Compound & Symmetry & System & Theory & E$_{vac}$ − E$_{VBM}$ [eV] \\
\hline
SrAg$_{2}$Te$_{2}$ & P$\bar{3}$m1 & (10$\bar{1}$2) surface, Te-terminated, with Ag beneath, from the bulk band edges & HSE06 & 4.99 \\
Al$_{2}$Te$_{5}$ & C2/m & (10$\bar{1}$) surface, terminated by a half-occupied layer of Te, with Te and Te beneath, from the bulk band edges & r2SCAN+rVV10 & 4.91 \\
bismuth vanadate (BiVO$_{4}$) & Pbcn & (010) surface, terminated by 2 O, with Bi beneath, from the bulk band edges & HSE06 & 8.18 \\
Ba$_{4}$RhO$_{6}$ & R$\bar{3}$c & (10$\bar{1}$1) surface, Ba-terminated, with 2 O beneath, from the bulk band edges & r2SCAN & 3.12 \\
α-zinc phosphate & - & (11$\bar{2}$) surface, Zn-terminated, with ZnO$_{2}$ beneath, from the bulk band edges & HSE06 & 8.61 \\
orthorhombic perovskite CaCrO$_{3}$ & - & (010) surface, CaO-terminated, with O beneath, from the bulk band edges & r2SCAN+U & 3.53 \\
MnHfO3 & R-3 & (10-17) surface, ending in O over Mn, O and HfO, from the bulk band edges & r2SCAN+U & 5.86 \\
Ba$_{2}$Ag$_{2}$CoO$_{2}$Se$_{2}$ & I4/mmm & (001) surface, terminated by a half-occupied layer of Se, with Ba beneath, from the bulk band edges & HSE06 & 5.14 \\
Lu$_{2}$WO$_{6}$ & P2/c & (013) surface, terminated by a half-occupied layer of O, with O beneath, from the bulk band edges & r2SCAN & 7.12 \\
In$_{3}$AlSb$_{4}$ & P$\bar{4}$3m & (110) surface, InAlSb$_{2}$-terminated, with In$_{2}$Sb$_{2}$ beneath, from the bulk band edges & r2SCAN+rVV10 & 4.86 \\
In$_{7}$Se$_{10}$ & R32 & (11$\bar{2}$0) surface, Se-terminated, with 2 Se beneath, from the bulk band edges & HSE06 & 6.28 \\
pseudo-scheelite cesium perrhenate & - & (001) surface, terminated by 2 O, with Cs beneath, from the bulk band edges & HSE06 & 8.21 \\
Ag2InBS4 & I-4 & (102) surface, ending in S over Ag2InBS2, from the bulk band edges & HSE06 & 6.34 \\
CaCo$_{3}$(P$_{2}$O$_{7}$)$_{2}$ & P2$_{1}$/c & (10$\bar{1}$) surface, terminated by a half-occupied layer of O, with Co, O (out of PO), O, P (out of PO), a half-occupied layer of O and O beneath, from the bulk band edges & HSE06 & 7.67 \\
Y3GaO6 & Cmc21 & (010) surface, ending in 2 O over O and 3 Y, from the bulk band edges & HSE06 & 7.99 \\
NiSc$_{7}$Br$_{12}$ & R$\bar{3}$ & (31$\bar{4}$2) surface, Sc-terminated, with NiSc$_{5}$Br$_{12}$ beneath, from the bulk band edges & r2SCAN+rVV10 & 3.70 \\
Pb2CdO2Cl2 & C2/m & (20-3) surface, ending in Pb over O, Cl and O, from the bulk band edges & HSE06 & 6.18 \\
Mg$_{3}$WO$_{6}$ & R$\bar{3}$ & (11$\bar{2}$0) surface, terminated by a half-occupied layer of Mg, with O beneath, from the bulk band edges & HSE06 & 6.46 \\
VIrGe & F$\bar{4}$3m & (110) surface, VIrGe-terminated, with VIrGe beneath, from the bulk band edges & HSE06 & 4.78 \\
Cd(H$_{2}$PO$_{3}$)$_{2}$·H$_{2}$O & P$\bar{1}$ & (010) surface, H-terminated, with O beneath, from the bulk band edges & HSE06 & 8.62 \\
Ba$_{2}$InIrO$_{6}$ & C2/m & (001) surface, terminated by a half-occupied layer of In, with BaO beneath, from the bulk band edges & HSE06 & 4.65 \\
double perovskite Ba$_{2}$MgMoO$_{6}$ & - & (100) surface, MgMoO$_{4}$-terminated, with O beneath, from the bulk band edges & HSE06 & 7.31 \\
CdSnSbP & Cc & (11-1) surface, ending in half a plane of Sb over Cd, from the bulk band edges & r2SCAN+rVV10 & 4.86 \\
KNaThF$_{6}$ & P$\bar{3}$ & (01$\bar{1}$1) surface, F-terminated, with KF$_{2}$ beneath, from the bulk band edges & HSE06 & 10.04 \\